Within DFT (r2SCAN), NiPd2Te4 (C2/m, no. 12) is found to have a bulk modulus of 84 GPa.